Relaxed structures from a DFT study of interstitial Cu at the Te core of the 30° Shockley partial in CdTe (F-43m)

They can include metastable forms and reference structures, such as a clean host or a free molecule. Learned potentials proposed many of the starting structures, and made any amorphous part.

The defect in the dipole's cell (Cd288CuTe288, charge +3), relaxed in r2SCAN:
577
Lattice="24.8616 -22.7179 1.0841 23.4425 22.7179 -1.3517 0 0 18.5481" pbc="T T T"
Te 14.403 10.838 -0.657
Cd 33.164 11.795 -0.676
Te 30.501 10.847 -0.556
Te 19.797 7.048 -0.48
Te 27.874 7.064 -0.454
Cd 30.533 8.019 -0.532
Te 22.466 10.832 -0.484
Cd 17.09 11.775 -0.546
Cd 25.143 11.779 -0.49
Te 17.121 14.632 -0.546
Te 25.156 14.622 -0.465
Cd 19.812 15.561 -0.47
Cd 27.829 15.572 -0.516
Cd 27.948 4.233 -0.357
Cd 22.481 7.989 -0.445
Te 19.881 18.412 -0.387
Te 27.877 18.416 -0.429
Cd 22.57 19.375 -0.371
Te 30.86 -0.516 -0.136
Cd 25.493 0.454 -0.147
Cd 33.475 0.503 -0.139
Cd 31.093 -3.353 0.105
Te 33.914 -8.036 0.247
Te 36.619 -4.201 0.203
Cd 36.595 -7.081 0.327
Cd 14.984 -3.352 0.302
Cd 12.406 -7.263 0.552
Te 12.389 -4.451 0.61
Cd 39.33 -3.378 0.61
Te 9.71 -8.101 0.723
Cd 7.111 -3.372 0.849
Te 39.604 -0.504 0.916
Te 47.621 -0.499 0.867
Cd 44.963 0.47 0.923
Te 7.225 -0.509 0.963
Cd 4.577 0.524 1.057
Te 4.902 3.332 1.335
Cd 39.96 4.364 1.324
Cd 7.602 4.289 1.366
Te 39.934 7.167 1.402
Te 7.67 7.117 1.465
Cd 37.233 0.748 1.561
Te 37.259 3.502 1.639
Cd 10.391 7.978 1.609
Cd 34.535 8.085 1.624
Te 34.529 10.899 1.635
Cd 13.067 11.811 1.649
Te 13.13 3.224 1.688
Cd 15.81 4.222 1.839
Te 15.765 7.063 1.753
Te 31.893 7.089 1.784
Cd 18.455 7.997 1.834
Te 18.442 10.844 1.78
Te 26.481 10.834 1.829
Cd 21.127 11.778 1.832
Cd 29.151 11.772 1.769
Te 21.149 14.625 1.848
Te 29.139 14.608 1.8
Te 21.237 3.286 1.938
Cd 31.93 4.268 1.869
Te 23.842 7.056 1.878
Cd 26.515 7.998 1.862
Cd 23.829 15.572 1.857
Te 23.89 18.418 1.942
Cd 26.566 19.372 1.9
Te 29.299 3.276 1.968
Cd 23.918 4.22 1.972
Te 18.743 -0.495 2.118
Cd 21.427 0.458 2.127
Te 26.845 -0.502 2.18
Te 34.863 -0.504 2.191
Cd 13.593 0.47 2.242
Cd 29.502 0.452 2.168
Cd 24.413 -18.444 2.447
Te 24.367 -4.263 2.365
Te 32.489 -4.266 2.438
Cd 19 -3.317 2.404
Cd 27.043 -3.334 2.364
Te 21.733 -19.42 2.514
Te 24.479 -15.611 2.529
Cd 27.159 -14.656 2.507
Te 27.179 -11.818 2.524
Cd 29.861 -10.881 2.55
Te 21.778 -8.033 2.525
Te 29.848 -8.036 2.494
Cd 24.454 -7.099 2.474
Cd 35.18 -3.369 2.485
Cd 19.177 -14.624 2.618
Te 35.253 -11.879 2.644
Cd 21.824 -10.865 2.56
Cd 16.417 -7.142 2.648
Cd 32.535 -7.123 2.553
Te 16.355 -4.31 2.579
Te 19.145 -11.802 2.654
Te 37.943 -8.042 2.659
Cd 13.778 -10.939 2.827
Te 13.765 -8.121 2.866
Cd 40.641 -7.146 2.854
Te 40.7 -4.282 2.927
Cd 11.048 -3.527 2.912
Te 11.03 -0.69 2.926
Cd 43.413 -3.362 3.017
Cd 8.368 -7.197 3.056
Te 8.366 -4.362 3.159
Te 43.614 -0.515 3.23
Cd 40.996 0.511 3.24
Cd 8.415 0.63 3.214
Te 3.322 -0.494 3.391
Cd 0.649 0.479 3.46
Te 41.199 3.314 3.626
Te 8.972 3.345 3.699
Cd 38.593 8.089 3.737
Te 35.906 7.194 3.935
Cd 11.75 4.154 3.965
Cd 35.86 4.397 3.972
Te 11.718 7.014 3.957
Te 14.404 10.853 3.983
Cd 33.17 11.803 3.963
Cd 14.401 7.996 4.061
Cd 30.535 8.022 4.106
Te 30.507 10.85 4.082
Cd 17.094 11.782 4.093
Te 17.123 14.638 4.092
Cd 27.832 15.575 4.128
Te 17.213 3.289 4.176
Te 33.285 3.31 4.196
Te 19.82 7.073 4.161
Te 27.875 7.064 4.181
Cd 22.503 8.005 4.196
Te 22.474 10.846 4.153
Cd 25.151 11.788 4.15
Te 25.158 14.631 4.174
Cd 19.815 15.564 4.168
Te 27.872 18.423 4.215
Te 25.285 3.282 4.299
Cd 19.898 4.235 4.255
Cd 27.946 4.233 4.277
Te 19.883 18.414 4.25
Cd 22.572 19.374 4.271
Te 22.802 -0.487 4.455
Te 30.86 -0.514 4.501
Cd 17.509 0.472 4.474
Cd 25.474 0.454 4.474
Cd 33.476 0.505 4.499
Te 14.859 -0.543 4.577
Cd 28.419 -18.432 4.737
Te 20.341 -4.258 4.727
Te 28.412 -4.266 4.694
Cd 31.093 -3.35 4.74
Cd 23.011 -3.316 4.672
Te 25.739 -19.409 4.759
Cd 20.439 -18.437 4.84
Te 28.5 -15.6 4.825
Cd 25.834 -10.875 4.84
Te 25.804 -8.037 4.795
Cd 20.431 -7.093 4.842
Cd 28.483 -7.107 4.804
Te 36.62 -4.202 4.839
Te 20.476 -15.609 4.928
Cd 23.154 -14.652 4.852
Cd 31.189 -14.661 4.87
Te 23.155 -11.819 4.876
Te 31.218 -11.817 4.871
Cd 33.914 -10.903 4.949
Te 33.915 -8.042 4.879
Cd 15.009 -3.378 4.888
Cd 17.804 -10.876 4.982
Te 17.764 -8.048 4.968
Cd 36.595 -7.082 4.96
Te 15.128 -11.812 5.148
Cu 9.902 -0.612 5.133
Cd 12.413 -7.216 5.187
Te 12.389 -4.394 5.228
Cd 39.331 -3.379 5.246
Te 9.723 -8.091 5.363
Cd 7.097 -3.356 5.49
Te 47.62 -0.5 5.502
Te 39.606 -0.504 5.554
Cd 44.963 0.471 5.556
Te 7.334 -0.487 5.705
Cd 4.571 0.543 5.71
Te 4.916 3.336 5.972
Cd 7.62 4.274 6.029
Cd 39.962 4.363 5.962
Te 39.939 7.166 6.041
Te 7.671 7.11 6.109
Cd 37.236 0.749 6.201
Te 13.158 3.284 6.341
Te 37.26 3.504 6.277
Cd 10.38 8.003 6.261
Cd 34.538 8.1 6.263
Te 34.533 10.915 6.277
Cd 13.067 11.824 6.289
Te 15.779 7.082 6.393
Te 31.897 7.098 6.423
Te 18.449 10.858 6.419
Cd 29.163 11.785 6.406
Te 29.149 14.621 6.44
Cd 15.857 4.241 6.478
Cd 31.931 4.276 6.506
Te 23.86 7.072 6.518
Cd 18.469 8.014 6.473
Cd 26.532 8.011 6.501
Te 26.493 10.846 6.466
Cd 21.135 11.788 6.471
Te 21.154 14.634 6.487
Cd 23.834 15.578 6.499
Te 21.272 3.3 6.585
Te 29.3 3.282 6.603
Cd 23.946 4.237 6.614
Te 23.894 18.424 6.584
Cd 26.569 19.383 6.551
Te 18.839 -0.482 6.803
Te 26.838 -0.496 6.804
Te 34.864 -0.502 6.829
Cd 13.547 0.522 6.82
Cd 21.505 0.475 6.783
Cd 29.496 0.456 6.8
Te 24.366 -4.258 6.996
Cd 19.01 -3.312 7.046
Cd 27.042 -3.327 7
Te 21.734 -19.42 7.15
Cd 24.413 -18.444 7.082
Cd 27.156 -14.651 7.143
Te 29.849 -8.032 7.128
Cd 24.456 -7.094 7.11
Te 32.489 -4.262 7.073
Cd 35.181 -3.368 7.12
Te 24.479 -15.611 7.164
Te 27.179 -11.814 7.159
Cd 21.827 -10.862 7.198
Cd 29.861 -10.876 7.18
Te 21.78 -8.029 7.159
Cd 32.535 -7.119 7.183
Te 16.354 -4.287 7.205
Cd 19.181 -14.625 7.257
Te 35.251 -11.859 7.283
Te 19.151 -11.804 7.294
Te 37.945 -8.031 7.296
Cd 16.415 -7.12 7.287
Te 11.032 -0.662 7.37
Cd 13.77 -10.883 7.473
Te 13.748 -8.058 7.524
Cd 40.645 -7.139 7.492
Te 40.704 -4.276 7.564
Cd 11.054 -3.489 7.563
Cd 8.375 -7.174 7.691
Cd 43.418 -3.359 7.656
Te 8.375 -4.339 7.794
Te 43.621 -0.512 7.868
Cd 41.002 0.51 7.877
Te 3.328 -0.487 8.034
Cd 0.657 0.477 8.09
Cd 8.622 0.593 8.175
Te 41.203 3.313 8.262
Te 9 3.371 8.365
Cd 38.593 8.097 8.368
Cd 11.767 4.186 8.634
Cd 35.859 4.402 8.608
Te 11.726 7.044 8.594
Te 35.906 7.199 8.572
Te 14.41 10.87 8.62
Cd 33.181 11.835 8.604
Cd 14.409 8.016 8.699
Cd 30.546 8.041 8.745
Te 30.52 10.87 8.721
Cd 17.101 11.795 8.732
Te 17.127 14.649 8.73
Te 17.235 3.306 8.819
Te 33.284 3.313 8.832
Te 19.832 7.084 8.798
Te 27.887 7.078 8.821
Cd 22.514 8.016 8.834
Te 22.483 10.856 8.791
Cd 25.161 11.796 8.789
Te 25.168 14.638 8.813
Cd 19.821 15.572 8.807
Cd 27.84 15.589 8.77
Te 25.302 3.292 8.942
Cd 19.919 4.247 8.895
Cd 27.96 4.247 8.918
Te 19.889 18.421 8.889
Te 27.886 18.431 8.858
Cd 22.579 19.382 8.913
Te 14.885 -0.525 9.118
Te 22.843 -0.482 9.114
Te 30.855 -0.512 9.135
Cd 17.527 0.491 9.12
Cd 25.508 0.464 9.121
Cd 33.471 0.508 9.134
Te 28.41 -4.264 9.33
Cd 23.021 -3.313 9.311
Te 25.736 -19.409 9.392
Cd 28.414 -18.434 9.381
Te 25.805 -8.034 9.432
Cd 28.485 -7.106 9.441
Te 20.351 -4.256 9.366
Cd 31.093 -3.349 9.377
Cd 20.444 -18.437 9.479
Te 28.497 -15.6 9.456
Cd 23.16 -14.651 9.49
Cd 31.179 -14.646 9.5
Te 23.159 -11.817 9.512
Te 31.215 -11.804 9.503
Cd 25.838 -10.873 9.479
Te 33.913 -8.023 9.515
Cd 20.436 -7.091 9.479
Te 36.621 -4.196 9.476
Cd 15.011 -3.349 9.521
Te 20.482 -15.608 9.567
Cd 17.807 -10.869 9.617
Cd 33.906 -10.879 9.582
Te 17.767 -8.041 9.599
Cd 36.598 -7.075 9.599
Te 15.13 -11.803 9.772
Cd 12.4 -7.103 9.846
Te 12.361 -4.268 9.921
Cd 39.332 -3.376 9.883
Te 9.733 -8.055 10.001
Cd 7.117 -3.345 10.141
Te 47.638 -0.493 10.144
Te 39.603 -0.502 10.187
Cd 44.978 0.47 10.195
Te 7.255 -0.494 10.355
Cd 4.612 0.519 10.373
Te 4.9 3.339 10.608
Cd 39.962 4.364 10.595
Cd 7.591 4.309 10.662
Te 7.661 7.141 10.741
Te 39.94 7.167 10.669
Cd 37.231 0.75 10.832
Te 37.26 3.505 10.911
Cd 10.363 8.046 10.876
Cd 34.54 8.107 10.899
Te 34.535 10.923 10.912
Cd 13.072 11.83 10.929
Te 13.16 3.264 10.975
Te 15.782 7.091 11.028
Cd 29.174 11.81 11.044
Cd 15.834 4.25 11.099
Cd 31.934 4.281 11.144
Te 31.901 7.103 11.061
Cd 18.472 8.018 11.107
Cd 26.537 8.023 11.139
Te 18.453 10.864 11.056
Te 26.505 10.859 11.105
Cd 21.139 11.793 11.107
Te 21.16 14.639 11.125
Te 29.176 14.647 11.077
Cd 23.841 15.585 11.136
Te 21.28 3.305 11.228
Te 29.305 3.285 11.244
Te 23.866 7.079 11.158
Te 23.907 18.43 11.223
Cd 26.582 19.403 11.191
Cd 23.953 4.244 11.252
Te 18.851 -0.48 11.446
Cd 13.62 0.462 11.398
Cd 21.51 0.477 11.423
Cd 29.504 0.459 11.443
Te 26.847 -0.493 11.456
Te 34.861 -0.501 11.463
Te 24.367 -4.256 11.639
Cd 27.043 -3.326 11.639
Cd 24.418 -18.445 11.721
Cd 24.456 -7.092 11.748
Te 32.489 -4.262 11.711
Cd 19.01 -3.31 11.68
Te 21.738 -19.42 11.788
Te 24.485 -15.611 11.801
Cd 27.166 -14.656 11.784
Te 27.183 -11.817 11.797
Cd 21.828 -10.86 11.833
Cd 29.866 -10.88 11.824
Te 21.78 -8.028 11.797
Te 29.85 -8.034 11.767
Cd 32.536 -7.12 11.828
Te 16.357 -4.279 11.833
Cd 35.18 -3.366 11.758
Cd 19.181 -14.621 11.892
Te 19.15 -11.799 11.93
Te 35.247 -11.824 11.915
Te 37.947 -8.025 11.935
Cd 16.424 -7.107 11.92
Cd 13.772 -10.877 12.094
Te 13.756 -8.053 12.132
Cd 40.646 -7.136 12.131
Te 40.703 -4.273 12.202
Cd 8.402 -7.121 12.332
Cd 43.416 -3.357 12.293
Cd 11.082 -3.281 12.297
Te 8.434 -4.286 12.437
Te 11.165 -0.465 12.516
Te 43.615 -0.51 12.498
Cd 40.996 0.512 12.51
Cd 8.563 0.588 12.648
Te 3.335 -0.474 12.704
Cd 0.667 0.481 12.745
Te 41.201 3.314 12.897
Te 8.963 3.376 12.974
Cd 38.596 8.092 12.998
Cd 11.709 4.26 13.205
Cd 35.861 4.4 13.243
Te 11.707 7.097 13.205
Te 35.909 7.197 13.205
Cd 33.177 11.832 13.241
Cd 14.408 8.009 13.336
Te 14.411 10.866 13.259
Te 17.234 3.315 13.437
Te 19.827 7.091 13.437
Cd 30.541 8.039 13.382
Te 22.483 10.858 13.429
Te 30.516 10.868 13.357
Cd 17.1 11.789 13.371
Cd 25.161 11.801 13.424
Te 17.126 14.643 13.368
Te 25.175 14.643 13.449
Cd 19.818 15.567 13.444
Cd 27.849 15.598 13.402
Te 33.286 3.312 13.468
Cd 19.915 4.257 13.528
Te 27.883 7.075 13.459
Cd 22.511 8.019 13.471
Te 19.883 18.417 13.526
Te 27.909 18.441 13.492
Cd 22.572 19.376 13.544
Te 25.296 3.289 13.584
Cd 27.955 4.243 13.556
Te 14.946 -0.503 13.782
Te 22.827 -0.482 13.768
Te 30.861 -0.512 13.776
Cd 17.569 0.516 13.769
Cd 25.494 0.46 13.765
Cd 33.476 0.507 13.773
Te 25.739 -19.404 14.035
Cd 28.423 -18.438 14.022
Te 20.344 -4.256 14.007
Te 28.412 -4.265 13.967
Cd 23.014 -3.313 13.951
Cd 31.094 -3.35 14.015
Cd 20.442 -18.436 14.113
Te 28.503 -15.601 14.102
Cd 23.159 -14.652 14.124
Te 23.159 -11.817 14.148
Te 31.218 -11.81 14.149
Cd 25.838 -10.875 14.114
Te 25.806 -8.036 14.068
Cd 20.433 -7.09 14.116
Cd 28.485 -7.107 14.078
Te 36.62 -4.197 14.113
Te 20.481 -15.608 14.201
Cd 31.19 -14.654 14.156
Cd 33.911 -10.891 14.239
Te 17.762 -8.034 14.239
Te 33.914 -8.031 14.158
Cd 36.596 -7.077 14.238
Cd 15.034 -3.306 14.156
Cd 17.805 -10.862 14.253
Te 15.132 -11.809 14.392
Cd 12.414 -7.154 14.471
Te 12.415 -4.33 14.538
Cd 39.331 -3.376 14.521
Te 9.735 -8.06 14.637
Cd 7.135 -3.308 14.765
Te 39.608 -0.502 14.826
Te 47.607 -0.498 14.771
Cd 44.953 0.474 14.829
Cd 12.508 0.385 14.947
Te 7.361 -0.469 14.989
Cd 4.687 0.498 15.031
Cd 39.962 4.362 15.231
Te 4.91 3.327 15.251
Cd 7.608 4.272 15.302
Te 39.938 7.166 15.304
Te 7.673 7.11 15.393
Cd 37.236 0.748 15.471
Te 13.033 3.186 15.489
Te 37.26 3.503 15.547
Cd 34.537 8.094 15.533
Te 34.534 10.908 15.544
Cd 10.383 7.997 15.55
Cd 13.066 11.82 15.566
Cd 15.744 4.134 15.7
Te 15.739 7.004 15.657
Te 31.897 7.095 15.695
Cd 18.421 7.971 15.743
Te 18.434 10.825 15.692
Te 26.497 10.851 15.741
Cd 21.118 11.769 15.744
Cd 29.167 11.803 15.679
Te 29.173 14.64 15.711
Cd 31.932 4.273 15.78
Te 23.855 7.07 15.794
Cd 26.528 8.015 15.775
Te 21.148 14.618 15.761
Cd 23.827 15.57 15.769
Cd 26.566 19.383 15.811
Te 21.258 3.295 15.865
Te 29.302 3.279 15.881
Cd 23.934 4.234 15.891
Te 23.893 18.416 15.854
Te 18.818 -0.495 16.111
Te 26.845 -0.499 16.093
Te 34.865 -0.503 16.101
Cd 21.484 0.47 16.081
Cd 29.502 0.454 16.08
Te 24.368 -4.262 16.274
Te 32.49 -4.263 16.349
Cd 18.991 -3.331 16.323
Cd 27.043 -3.331 16.276
Te 21.732 -19.418 16.425
Cd 24.412 -18.442 16.355
Te 24.48 -15.608 16.439
Cd 27.16 -14.654 16.418
Te 27.18 -11.815 16.435
Te 21.778 -8.031 16.434
Te 29.849 -8.032 16.404
Cd 24.455 -7.098 16.384
Cd 35.18 -3.368 16.396
Cd 19.181 -14.624 16.527
Cd 21.827 -10.863 16.47
Cd 29.862 -10.876 16.46
Cd 32.536 -7.12 16.466
Te 16.332 -4.266 16.498
Te 35.251 -11.861 16.566
Te 19.149 -11.802 16.562
Te 37.944 -8.034 16.572
Cd 16.417 -7.092 16.56
Cd 13.78 -10.916 16.725
Te 13.768 -8.097 16.76
Cd 40.642 -7.141 16.767
Te 40.701 -4.278 16.839
Cd 11.12 -3.377 16.877
Cd 43.413 -3.359 16.929
Cd 8.4 -7.127 16.966
Te 8.439 -4.29 17.064
Te 43.615 -0.512 17.142
Cd 40.997 0.512 17.153
Te 11.395 -0.598 17.297
Te 3.287 -0.488 17.295
Cd 8.732 0.485 17.316
Cd 0.627 0.488 17.36
Te 41.198 3.316 17.537
Te 8.973 3.295 17.624
Cd 38.596 8.081 17.637
Cd 11.724 4.091 17.829
Te 35.906 7.191 17.842
Cd 35.859 4.394 17.88
Te 11.726 6.97 17.86
Cd 14.396 7.979 17.96
Te 17.147 3.267 18.069
Te 33.284 3.308 18.105
Te 25.288 3.281 18.217
Cd 19.847 4.204 18.154
Cd 17.337 0.446 18.335
Te 14.633 -0.588 18.427
Te 22.827 -0.494 18.402
Cd 28.418 -18.436 18.646
Te 20.346 -4.265 18.644
Te 28.412 -4.268 18.605
Cd 23.015 -3.326 18.586
Te 25.733 -19.403 18.67
Te 28.497 -15.601 18.736
Te 25.804 -8.038 18.707
Cd 28.483 -7.11 18.717
Cd 20.44 -18.436 18.752
Te 20.477 -15.608 18.84
Cd 23.156 -14.653 18.763
Cd 31.181 -14.65 18.778
Te 23.155 -11.818 18.787
Te 31.215 -11.809 18.784
Cd 25.834 -10.876 18.752
Cd 20.432 -7.098 18.755
Cd 17.803 -10.872 18.887
Cd 33.911 -10.896 18.872
Te 17.762 -8.045 18.868
Te 15.131 -11.822 19.037
